crystal & space group & case & functional & remark & result \\
\hline
double perovskite barium yttrium niobate & - & +0.8% isotropic strain within the (001) plane & PBEsol & - & energy relative to the unstrained cell 1.747 meV/atom; mean in-plane stress, positive in tension 2.573 GPa \\
ordered Mg$_{0.5}$Cd$_{0.5}$BeS$_{2}$ & P3m1 & - & PBEsol & - & hole mass (harmonic mean over directions) 0.571 m_e; shear modulus (Hill average) 20.40 GPa; Young's modulus (Hill average) 55.82 GPa; elastic constant C11 100.7 GPa; elastic constant C12 46.34 GPa \\
α-CF4 & C2/c & at 8 GPa & MN12-SX & - & theoretical smallest direct gap 13.28 eV \\
Sn$_{2}$InTe$_{4}$ & P2/m & - & r2SCAN+SOC & - & density of states within about 0.2 eV of the Fermi level 0.362 states/eV per atom \\
VMn$_{2}$GaO$_{6}$ & R3 & -0.8% isotropic strain within the (0001) plane & r2SCAN & - & net magnetic moment 1.00 μB/atom \\
Pt2ZnGe2 & P-3m1 & - & HSE06 & - & elastic constant C33 245.2 GPa; elastic constant C44 46.48 GPa; Poisson's ratio (Hill average) 0.376; longitudinal speed of sound in a polycrystal 3.948 km/s; transverse speed of sound in a polycrystal 1.759 km/s; elastic Debye temperature 230.5 K \\
MnFePt$_{2}$Ni$_{2}$ & P2 & - & PET-OMat-S (machine-learned potential) & doubtful & shear modulus (Hill average) 72.52 GPa; Young's modulus (Hill average) 170.4 GPa; Poisson's ratio (Hill average) 0.175; longitudinal speed of sound in a polycrystal 3.745 km/s; transverse speed of sound in a polycrystal 2.351 km/s; elastic Debye temperature 327.4 K \\
AgAu$_{4}$InSn$_{2}$ & Pmm2 & - & SG4 & - & density of states within about 0.2 eV of the Fermi level 0.305 states/eV per atom \\